DFT results

Crystal & Symmetry & System & Theory & Remark & γ$_{surf}$ [J/m²] \\
\hline
Mn2AlCr3Se8 & R-3m & (10-11) surface & r2SCAN meta-GGA & - & 0.8 \\
VSiO$_{3}$ & C2/c & (110) face & r²SCAN+U & - & 1.3 \\
CuCdAlTe3 & Cm & (51-2) surface & r2SCAN meta-GGA & - & 0.3 \\
Ni$_{2}$CrO$_{5}$B & Pbam & (101) face & r²SCAN+U & may be polar & 1.6 \\
SnCdAsP & I2$_{1}$2$_{1}$2$_{1}$ & (101) face & r2SCAN meta-GGA & - & 0.6 \\
TiNi$_{2}$Si & Fm-3m & (111) face, ISPIN = 1 & r2SCAN meta-GGA & - & 2.1 \\
Al$_{5}$Ag$_{3}$Ba & Cmcm & (112) face & DFT (PBEsol) & - & 1.0 \\
Cu$_{4}$Pd & P4$_{2}$/m & (122) face & r2SCAN meta-GGA & - & 1.5 \\
Sc$_{2}$MgS$_{4}$ & Fd-3m & (310) face & r2SCAN meta-GGA & - & 0.8 \\
B2 AlY & - & (210) face & r2SCAN meta-GGA & - & 1.3 \\
KSrCu2Te4 & I4mm & (102) surface & r²SCAN+rVV10 & - & 0.5 \\
Pd$_{12}$ZrLa$_{3}$ & Im-3m & (211) face & r2SCAN meta-GGA & - & 1.5 \\